Sr0.5Pb0.5Zr0.75Hf0.25O3/YInO3 on YInO3(001) by a dielectric-dependent hybrid with spin–orbit coupling (remark: this method failed a lab check: barrier for electrons) -> CBO (YInO₃ − Sr₀.₅Pb₀.₅Zr₀.₇₅Hf₀.₂₅O₃) 0.339 eV
Zn₀.₃₇₅Cd₀.₆₂₅Se/Zn₀.₅₆₂₅Cd₀.₃₁₂₅Mg₀.₁₂₅Se heterojunction, strained to InP (001) by HSE06 with spin–orbit coupling -> CBO (Zn₀.₅₆₂₅Cd₀.₃₁₂₅Mg₀.₁₂₅Se − Zn₀.₃₇₅Cd₀.₆₂₅Se) 0.293 eV, VBO (Zn₀.₃₇₅Cd₀.₆₂₅Se − Zn₀.₅₆₂₅Cd₀.₃₁₂₅Mg₀.₁₂₅Se) 0.0846 eV, calculated E_g(Zn₀.₃₇₅Cd₀.₆₂₅Se) 1.62 eV, calculated E_g(Zn₀.₅₆₂₅Cd₀.₃₁₂₅Mg₀.₁₂₅Se) 2.00 eV
AgTaO₃/KTaO₃ heterojunction, strained to KTaO₃ (001) by a dielectric-dependent hybrid with spin–orbit coupling (remark: this method failed a lab check: barrier for electrons) -> CBO (KTaO₃ − AgTaO₃) -0.149 eV
In₀.₂₅Al₀.₀₆₂₅Ga₀.₆₈₇₅As₀.₃₁₂₅Sb₀.₆₈₇₅/In₀.₆₂₅Ga₀.₃₇₅As heterojunction, strained to InP (001) by HSE06 with spin–orbit coupling -> CBO (In₀.₆₂₅Ga₀.₃₇₅As − In₀.₂₅Al₀.₀₆₂₅Ga₀.₆₈₇₅As₀.₃₁₂₅Sb₀.₆₈₇₅) -0.587 eV, VBO (In₀.₂₅Al₀.₀₆₂₅Ga₀.₆₈₇₅As₀.₃₁₂₅Sb₀.₆₈₇₅ − In₀.₆₂₅Ga₀.₃₇₅As) 0.618 eV, calculated E_g(In₀.₂₅Al₀.₀₆₂₅Ga₀.₆₈₇₅As₀.₃₁₂₅Sb₀.₆₈₇₅) 0.505 eV, calculated E_g(In₀.₆₂₅Ga₀.₃₇₅As) 0.536 eV
InAs/AlAs heterojunction, strained to In₀.₇₅Al₀.₂₅As₀.₄₃₇₅P₀.₅₆₂₅ (110) by HSE06 with spin–orbit coupling -> CBO (AlAs − InAs) 0.838 eV, VBO (InAs − AlAs) 0.610 eV, calculated E_g(InAs) 0.372 eV, calculated E_g(AlAs) 1.82 eV
PbHf₀.₇₅Sn₀.₂₅O₃/LaAl₀.₂₅Y₀.₇₅O₃ heterojunction, strained to LaScO₃ (001) by a dielectric-dependent hybrid with spin–orbit coupling (remark: this method failed a lab check: barrier for electrons) -> CBO (LaAl₀.₂₅Y₀.₇₅O₃ − PbHf₀.₇₅Sn₀.₂₅O₃) 2.80 eV
In0.8125Ga0.1875As0.75P0.25/In0.6875Ga0.3125As0.5P0.5 on InP(001) by HSE06 with spin–orbit coupling -> CBO (In₀.₆₈₇₅Ga₀.₃₁₂₅As₀.₅P₀.₅ − In₀.₈₁₂₅Ga₀.₁₈₇₅As₀.₇₅P₀.₂₅) 0.153 eV, VBO (In₀.₈₁₂₅Ga₀.₁₈₇₅As₀.₇₅P₀.₂₅ − In₀.₆₈₇₅Ga₀.₃₁₂₅As₀.₅P₀.₅) 0.125 eV, calculated E_g(In₀.₈₁₂₅Ga₀.₁₈₇₅As₀.₇₅P₀.₂₅) 0.668 eV, calculated E_g(In₀.₆₈₇₅Ga₀.₃₁₂₅As₀.₅P₀.₅) 0.945 eV
Al₀.₅Ga₀.₅As₀.₃₁₂₅P₀.₆₈₇₅/Al₀.₂₅Ga₀.₇₅As₀.₃₇₅P₀.₆₂₅ heterojunction, strained to GaAs (001) by HSE06 with spin–orbit coupling -> CBO (Al₀.₂₅Ga₀.₇₅As₀.₃₇₅P₀.₆₂₅ − Al₀.₅Ga₀.₅As₀.₃₁₂₅P₀.₆₈₇₅) 0.118 eV, VBO (Al₀.₅Ga₀.₅As₀.₃₁₂₅P₀.₆₈₇₅ − Al₀.₂₅Ga₀.₇₅As₀.₃₇₅P₀.₆₂₅) -0.167 eV, calculated E_g(Al₀.₅Ga₀.₅As₀.₃₁₂₅P₀.₆₈₇₅) 1.83 eV, calculated E_g(Al₀.₂₅Ga₀.₇₅As₀.₃₇₅P₀.₆₂₅) 1.78 eV
Al₀.₃₇₅Ga₀.₆₂₅N/Al₀.₀₆₂₅Ga₀.₉₃₇₅N heterojunction, strained to ZnO (0001) by HSE06 with spin–orbit coupling -> CBO (Al₀.₀₆₂₅Ga₀.₉₃₇₅N − Al₀.₃₇₅Ga₀.₆₂₅N) -0.354 eV, calculated E_g(Al₀.₃₇₅Ga₀.₆₂₅N) 3.63 eV, calculated E_g(Al₀.₀₆₂₅Ga₀.₉₃₇₅N) 3.14 eV
In₀.₅Ga₀.₅P/In₀.₆₂₅Al₀.₂₅Ga₀.₁₂₅As₀.₂₅P₀.₇₅ heterojunction, strained to GaAs (001) by HSE06 with spin–orbit coupling -> CBO (In₀.₆₂₅Al₀.₂₅Ga₀.₁₂₅As₀.₂₅P₀.₇₅ − In₀.₅Ga₀.₅P) -0.0380 eV, VBO (In₀.₅Ga₀.₅P − In₀.₆₂₅Al₀.₂₅Ga₀.₁₂₅As₀.₂₅P₀.₇₅) -0.0983 eV, calculated E_g(In₀.₅Ga₀.₅P) 1.94 eV, calculated E_g(In₀.₆₂₅Al₀.₂₅Ga₀.₁₂₅As₀.₂₅P₀.₇₅) 1.80 eV
Ge₀.₈₇₅Sn₀.₁₂₅/Si₀.₂₁₈₇₅Ge₀.₆₈₇₅Sn₀.₀₉₃₇₅ heterojunction, strained to Ge (001) by HSE06 with spin–orbit coupling -> CBO (Si₀.₂₁₈₇₅Ge₀.₆₈₇₅Sn₀.₀₉₃₇₅ − Ge₀.₈₇₅Sn₀.₁₂₅) 0.120 eV, VBO (Ge₀.₈₇₅Sn₀.₁₂₅ − Si₀.₂₁₈₇₅Ge₀.₆₈₇₅Sn₀.₀₉₃₇₅) 0.249 eV, calculated E_g(Si₀.₂₁₈₇₅Ge₀.₆₈₇₅Sn₀.₀₉₃₇₅) 0.753 eV
Ge₀.₈₇₅Sn₀.₁₂₅/Si₀.₁₈₇₅Ge₀.₈₁₂₅ heterojunction, strained to Ge (001) by HSE06 with spin–orbit coupling -> CBO (Si₀.₁₈₇₅Ge₀.₈₁₂₅ − Ge₀.₈₇₅Sn₀.₁₂₅) 0.0702 eV, VBO (Ge₀.₈₇₅Sn₀.₁₂₅ − Si₀.₁₈₇₅Ge₀.₈₁₂₅) 0.370 eV, calculated E_g(Si₀.₁₈₇₅Ge₀.₈₁₂₅) 0.824 eV
In₀.₆₂₅Al₀.₂₅Ga₀.₁₂₅As/InAs₀.₄₃₇₅P₀.₅₆₂₅ heterojunction, strained to InAs₀.₄₃₇₅P₀.₅₆₂₅ (001) by HSE06 with spin–orbit coupling -> CBO (InAs₀.₄₃₇₅P₀.₅₆₂₅ − In₀.₆₂₅Al₀.₂₅Ga₀.₁₂₅As) -0.0704 eV, VBO (In₀.₆₂₅Al₀.₂₅Ga₀.₁₂₅As − InAs₀.₄₃₇₅P₀.₅₆₂₅) 0.113 eV, calculated E_g(In₀.₆₂₅Al₀.₂₅Ga₀.₁₂₅As) 0.834 eV, calculated E_g(InAs₀.₄₃₇₅P₀.₅₆₂₅) 0.876 eV
InP/Hg0.375Mg0.625Se on InP(110) by HSE06 with spin–orbit coupling (remark: this method failed a lab check: barrier for electrons) -> CBO (Hg₀.₃₇₅Mg₀.₆₂₅Se − InP) -0.135 eV
ZnO/Mg₀.₀₆₂₅Zn₀.₉₃₇₅O heterojunction, strained to ZnO (101̄0) by HSE06 with spin–orbit coupling -> CBO (Mg₀.₀₆₂₅Zn₀.₉₃₇₅O − ZnO) 0.0779 eV, calculated E_g(ZnO) 2.47 eV, calculated E_g(Mg₀.₀₆₂₅Zn₀.₉₃₇₅O) 2.60 eV
InAs/In₀.₂₅Al₀.₁₂₅Ga₀.₆₂₅As heterojunction, strained to In₀.₆₂₅Al₀.₃₇₅As (001) by HSE06 with spin–orbit coupling -> CBO (In₀.₂₅Al₀.₁₂₅Ga₀.₆₂₅As − InAs) 0.337 eV, VBO (InAs − In₀.₂₅Al₀.₁₂₅Ga₀.₆₂₅As) 0.0463 eV, calculated E_g(InAs) 0.319 eV, calculated E_g(In₀.₂₅Al₀.₁₂₅Ga₀.₆₂₅As) 0.702 eV
In0.0625Al0.9375As0.625Sb0.375/In0.5Ga0.5As on InP(110) by HSE06 with spin–orbit coupling -> CBO (In₀.₅Ga₀.₅As − In₀.₀₆₂₅Al₀.₉₃₇₅As₀.₆₂₅Sb₀.₃₇₅) -0.852 eV, VBO (In₀.₀₆₂₅Al₀.₉₃₇₅As₀.₆₂₅Sb₀.₃₇₅ − In₀.₅Ga₀.₅As) -0.0799 eV, calculated E_g(In₀.₀₆₂₅Al₀.₉₃₇₅As₀.₆₂₅Sb₀.₃₇₅) 1.58 eV, calculated E_g(In₀.₅Ga₀.₅As) 0.644 eV
GaAs/AlP heterojunction, strained to GaAs₀.₅P₀.₅ (001) by HSE06 with spin–orbit coupling -> CBO (AlP − GaAs) -0.468 eV, VBO (GaAs − AlP) 1.16 eV, calculated E_g(GaAs) 1.41 eV, calculated E_g(AlP) 2.10 eV
Al₀.₄₃₇₅Ga₀.₅₆₂₅Sb/In₀.₈₇₅Al₀.₁₂₅As heterojunction, strained to Al₀.₄₃₇₅Ga₀.₅₆₂₅Sb (001) by HSE06 with spin–orbit coupling -> CBO (In₀.₈₇₅Al₀.₁₂₅As − Al₀.₄₃₇₅Ga₀.₅₆₂₅Sb) -1.10 eV, VBO (Al₀.₄₃₇₅Ga₀.₅₆₂₅Sb − In₀.₈₇₅Al₀.₁₂₅As) 0.385 eV, calculated E_g(Al₀.₄₃₇₅Ga₀.₅₆₂₅Sb) 1.13 eV, calculated E_g(In₀.₈₇₅Al₀.₁₂₅As) 0.407 eV
GaAs/Al0.625Ga0.375As0.625P0.375 on GaAs(001) by HSE06 with spin–orbit coupling -> CBO (Al₀.₆₂₅Ga₀.₃₇₅As₀.₆₂₅P₀.₃₇₅ − GaAs) 0.119 eV, VBO (GaAs − Al₀.₆₂₅Ga₀.₃₇₅As₀.₆₂₅P₀.₃₇₅) 0.482 eV, calculated E_g(GaAs) 1.30 eV, calculated E_g(Al₀.₆₂₅Ga₀.₃₇₅As₀.₆₂₅P₀.₃₇₅) 1.90 eV
Si₀.₆₈₇₅Ge₀.₃₁₂₅/Si₀.₅Ge₀.₅ heterojunction, strained to Si (001) by HSE06 with spin–orbit coupling -> CBO (Si₀.₅Ge₀.₅ − Si₀.₆₈₇₅Ge₀.₃₁₂₅) 0.0781 eV, VBO (Si₀.₆₈₇₅Ge₀.₃₁₂₅ − Si₀.₅Ge₀.₅) -0.193 eV, calculated E_g(Si₀.₆₈₇₅Ge₀.₃₁₂₅) 0.896 eV, calculated E_g(Si₀.₅Ge₀.₅) 0.781 eV
GaN/In0.1875Al0.5Ga0.3125N on GaN(10−10) by HSE06 with spin–orbit coupling -> CBO (In₀.₁₈₇₅Al₀.₅Ga₀.₃₁₂₅N − GaN) 0.00849 eV, calculated E_g(GaN) 3.22 eV, calculated E_g(In₀.₁₈₇₅Al₀.₅Ga₀.₃₁₂₅N) 3.41 eV
PbZrO₃/PbHfO₃ heterojunction, strained to Ca₀.₅Pb₀.₅HfO₃ (001) by a dielectric-dependent hybrid with spin–orbit coupling (remark: this method failed a lab check: barrier for electrons) -> CBO (PbHfO₃ − PbZrO₃) 0.0660 eV
In₀.₇₅Ga₀.₂₅As/In₀.₃₇₅Al₀.₁₂₅Ga₀.₅As heterojunction, strained to In₀.₅Al₀.₅As (001) by HSE06 with spin–orbit coupling -> CBO (In₀.₃₇₅Al₀.₁₂₅Ga₀.₅As − In₀.₇₅Ga₀.₂₅As) 0.316 eV, VBO (In₀.₇₅Ga₀.₂₅As − In₀.₃₇₅Al₀.₁₂₅Ga₀.₅As) 0.0967 eV, calculated E_g(In₀.₇₅Ga₀.₂₅As) 0.450 eV, calculated E_g(In₀.₃₇₅Al₀.₁₂₅Ga₀.₅As) 0.863 eV